Calculated properties

An interstitial B atom in cubic AlAs (defects of charge +1 at 1 × 10²⁰ cm⁻³, no scattering by free electrons or holes) was studied in PBEsol (partly with r2SCAN force constants) + T-matrix and Boltzmann transport (remark: the same calculation in r2SCAN missed its lab check on dopants that give free carriers; the defect's scattering is probably a little low; from a small supercell, whose images affect the defect strongly; rough, as a distortion around the defect is nearly unstable; rough, as it relaxed to another structure than r2SCAN's; that move may be an artifact of one k-point), where its LTC at room temperature with the defect modelled as massless and altering only the interatomic force constants equals 26.5 W m⁻¹ K⁻¹.
the aqueous equilibrium [Sb(C4H4O6)(OH)(H2O)] ⇌ [Sb(C4H3O6)(OH)]⁻ + H2O + H⁺ (ligand, in any protonation state: L-tartrate) was studied in ωB97M-V/C-PCM//B3LYP-D4 with no outer waters and a literature proton hydration energy (remark: the same calculation in ωB97M-V/SMD missed its lab check), where its dissociation constant (pKa, 25 °C) equals 4.2.
a shorted capacitor of tetragonal (P4mm) KNbO3 (001) between Rh(001) electrodes (17 cation planes thick, ending in NbO2, fcc Rh strained to fit the film, abrupt single-domain model, planes counted from the interface that the polarization points away from) was studied in r2SCAN+rVV10 (remark: not checked against measurements), where its electronic density of states D(EF) in cation layer 13 equals 0.22 per eV per cation, its electronic density of states D(EF) in cation layer 14 equals 0.0041 per eV per cation, its electronic density of states D(EF) in cation layer 15 equals 0.33 per eV per cation, its electronic density of states D(EF) in cation layer 16 equals 0.0094 per eV per cation and its electronic density of states D(EF) in cation layer 17 equals 0.21 per eV per cation.
Within HSE06 ΔSCF on r2SCAN geometries, a hydroxyl's O at interstitial H (charge +1) in a-In-Zn-O (cation ratio In:Zn = 1:2) (remark: a learned potential made the glass; without the cell's charged background, about 0.2 eV higher per unit of positive charge; some sites aren't minima in HSE06; some sites include a lasting rearrangement of the glass) is found to have an avg. ΔBE(O 1s) (8 sites, vs. mean O BE of the defect-free film) of 1.73 eV, an O 1s core-level binding energy shift relative to the O average in the defect-free film (minimum over 8 sites) of 1.22 eV and an O 1s core-level binding energy shift relative to the O average in the defect-free film (maximum over 8 sites) of 2.42 eV.
Within harmonic transition-state theory on optB88-vdW//rev-vdW-DF2, the CH₂CCHCCH* + O* → CHCCHCCH* + OH* step on the (110) surface of Mo (remark: the same calculation in rev-vdW-DF2 missed its lab check on barriers) is found to have a log10 of the forward rate constant in s⁻¹ at 200 °C, per site at unit coverages of -0.4, a log10 of the forward rate constant in s⁻¹ at 300 °C, per site at unit coverages of 2.0, a log10 of the forward rate constant in s⁻¹ at 400 °C, per site at unit coverages of 3.7 and a log₁₀(k_−1/s⁻¹), reverse step, per site with θ = 1 for each reacting adsorbate, T = 300 °C of 5.8.
Within rev-vdW-DF2, the surface reaction NH₂_ads + O_ads → NH_ads + OH_ads on Ru/Si-terminated CsCl-structure RuSi(110) (remark: this method missed its lab check; a lower minimum lies just before the saddle) is found to have an activation barrier with respect to the separately adsorbed reactants of 0.70 eV.
Within r2SCAN meta-GGA, N occupying the oxygen site in amorphous 1:3:2 In-Ga-Zn oxide (O site, original bond lengths 1.84 Å (Ga), 1.89 Å (Zn), 2.16 Å (In)) (remark: a learned potential made the glass; not checked against measurements, and a related check on crystals missed; one site in one model; may include the glass's own relaxation) is found to have a (1+/1-) thermodynamic transition level above the valence band edge of 0.76 eV.
Within HISS, a missing O atom near the interface of noncrystalline Al₂O₃ with the β-Ga₂O₃(-201) surface (3.4 Å into the amorphous Al2O3 from interface 2, at a site bonded to 3 Al, Fermi level at the VBM of β-Ga2O3, against O2 molecules) (remark: one site in one model; not checked against measurements) is found to have a ΔHf (q = +1) of 2.53 eV and a ΔHf (q = 0) of 7.20 eV.
the gas-phase reaction [Zr(OiPr)4]2 → 2 Zr(OiPr)4 was studied in a collision-limit estimate on ωB97M-V//PBE0-D3(BJ) (remark: not checked against measurements), where its upper-limit estimate of log10(k∞ / s⁻¹) at T = 200 °C equals 6.3, its upper-limit estimate of log10(k∞ / s⁻¹) at T = 300 °C equals 9.3 and its upper-limit estimate of log10(k∞ / s⁻¹) at T = 400 °C equals 11.5.
Within r2SCAN meta-GGA, an In atom (bonded to 5 O; to 6 O without the defect; 2.50 Å from the defect) at an O vacancy holding one H (charge +1; as H on metal; the missing O was bonded to 2 In, 1 Ga and 1 Zn; nearest metals Ga at 1.8 Å, In at 2.1 Å, Zn at 2.5 Å, In at 2.5 Å and In at 3.6 Å) in amorphous In-Ga-Zn oxide (In:Ga:Zn = 2:3:1) (remark: such values missed their lab check, which had only other elements; a learned potential made the glass) is found to have a nuclear quadrupole interaction constant C_Q(¹¹⁵In) of -289 MHz and an EFG tensor asymmetry of 0.67.
Within r2SCAN meta-GGA, Ti segregated to the coincidence interface between Cu(111) and N-terminated wurtzite AlN(000-1) (substitution at the most open Cu site, coverage one solute per 0.72 nm², 13 and 9 surface cells matched, relative rotation 13.9°, AlN strained -2.2% and -2.2%) (remark: not checked against measurements; an idealized interface, with no sites tried inside the AlN) is found to have a segregation energy relative to a substitutional site in bulk Cu (negative = favorable segregation) of -1.25 eV.
a free-standing (100) film of 8 cation layers cut from tetragonal (P42/nmc) HfO2 (indexed on a 3.6 × 3.6 × 5.2 Å cell, bare) was studied in one-shot HSE06 on r2SCAN+rVV10 orbitals and geometries (remark: not checked against measurements; the film left that phase as it relaxed, and what it became depends on the search; the k-mesh can miss a band edge), where its two-surface average ionization energy (IE) equals 6.71 eV, its Eea averaged over the two sides equals 1.26 eV and its theoretical E_gap (counting any surface states) equals 5.45 eV.
Interstitial O in alpha-quartz SiO2 (P3221) (charge -2, C1 symmetry, local vibrational mode: the only one, mainly a stretch of Si-O, in a phonon gap) was studied in HSE06 at r2SCAN's lattice (remark: its lab check passed, but had no case like this; may lie within the host's longitudinal optical band), where its harmonic frequency calculated in the 72-atom host supercell with one k-point equals 939 1/cm.
Within r2SCAN+rVV10//rev-vdW-DF2, CH4 adsorbed on Al-terminated Al3Ta(110) (remark: the same calculation in rev-vdW-DF2 missed its lab check) is found to have an Ead (negative = bound) of -0.14 eV.
Within rev-vdW-DF2, BH₂OC(CH₃)(CHC(CH₃)(O))* → BH₂* + acac* on Ir(211) (acac: acetylacetonate) (remark: this method missed its lab check; a bond is so stretched that an adsorbate may be little more than its pieces; the barrier may be far too high, as the path may not begin at the reactant's lowest pose; the saddle is mainly another motion than the bond's breaking; further bonds break past the saddle) is found to have an activation barrier relative to the adsorbed reactant of 0.81 eV.
half-Heusler MgPdSb (F-43m) (r2SCAN structure) was studied in r2SCAN + SOC + Boltzmann transport with a constant relaxation time (remark: the same calculation in r2SCAN missed its lab check on Hall coefficients for a constant mean free path), where its normal Hall coefficient at 295 K (low field, negative for n-type conduction) equals 1.77 ×10⁻¹⁰ m³/C.
An N atom (in C2H6N; bonded to 2 C, and to Ge of the surface) of the adsorbed product of the step Ge-H* + SiMe3(NMe2) → Ge-NMe2* + SiHMe3 on Ge(100)-(2×1), with one H on each dimer atom (coverage 0.78 per nm²) was studied in HSE06 ΔSCF on r2SCAN+rVV10 geometries (remark: the product may have lower forms), where its N 1s XPS peak position on a binding-energy scale zeroed at the adsorbate-free surface's vacuum level and calibrated with one measured line equals 402.43 eV.
An O atom (bonded to 2 In, 1 Ga and 1 Zn; 3.96 Å from the defect) at interstitial H (charge -1; as a hydroxyl; nearest metals Ga at 2.4 Å, In at 2.6 Å, In at 2.7 Å, Ga at 2.7 Å and Ga at 2.9 Å) in amorphous InGaZnO4 of low density (5.53 g/cm³) was studied in HSE06 on r2SCAN geometries (remark: such values missed their lab check; a learned potential made the glass; metals trap two of the electrons, and in HSE06 such forms are almost never as stable as charge +1), where its C_Q (e²qQ/h) of ¹⁷O equals -3.03 MHz.
SiHI₃(a) → SiI₃(a) + H(a) on the Si-terminated (112) face of the tetragonal polymorph of MoSi₂ was studied in optB88-vdW//rev-vdW-DF2 (remark: the same calculation in rev-vdW-DF2 missed its lab check; further bonds break past the saddle), where its transition-state energy referenced to the vapour-phase reactant equals -0.60 eV.
An O atom (bonded to 2 In and 2 Zn; 3.58 Å from the defect) at an O vacancy (charge +2; the missing O was bonded to 1 In and 3 Zn; nearest metals Zn at 2.2 Å, Zn at 2.6 Å, In at 2.7 Å, Zn at 2.7 Å and Zn at 3.3 Å) in a-InGaZnO (In:Ga:Zn = 3:1:1) was studied in LAK on r2SCAN geometries (remark: such values missed their lab check; a learned potential made the glass; the sign means little, as η is near 1), where its C_Q (e²qQ/h) of ¹⁷O equals -1.52 MHz.
Within RPBE ΔSCF on r2SCAN+rVV10 geometries, a surface Rh atom (bonded to 9 Rh, and to C of the adsorbate; 0.1 Å above the adsorbate-free surface's top heavy atom) beside reacted MgCp2 (split into C5H5Mg (on Rh) and C5H5 (on Rh)) on bare Rh(111) (coverage 1.01 per nm²) (remark: its lab check passed, but had no case like this; other products may be lower) is found to have a Rh 3d5/2 BE (vs. EF, one-point calibration to experiment) of 307.01 eV and a ΔBE(Rh 3d5/2) vs. the substrate peak of -0.21 eV.
wurtzite Al0.67Sc0.33N with Ga on 8.33% of the cation sites ((0001) film at -3% biaxial strain, one quasi-random Al28Sc16Ga4N48 cell, lowest unconstrained path found for polarization reversal in 48 formula units) was studied in r2SCAN meta-GGA (remark: not checked against measurements), where its transition-state energy for polarization switching, relative to the initial polar state equals 66.0 meV per formula unit.
Within r2SCAN with HSE06 band edges, an interstitial Mo atom in wurtzite AlN (No. 186) (at the chemical-potential limit giving the lowest formation energy, Δμ(Mo) = 0 eV (elemental reference)) (remark: a lower state may be missing; an unsure finite-size correction; not checked against measurements) is found to have a charge-state +3 formation energy (EF at the VB maximum) of 1.64 eV, a charge-state +2 formation energy (EF at the VB maximum) of 3.51 eV and an energy of defect formation with the Fermi level at the gap centre of 9.11 eV.
Pca2₁ HfO₂ with 6.25% C on the cation sites (fully relaxed Hf₃₀C₂O₆₄ supercell, one special quasi-random structure) was studied in HSE06 hybrid DFT (remark: not checked against measurements), where its mean electronic dielectric constant equals 4.28.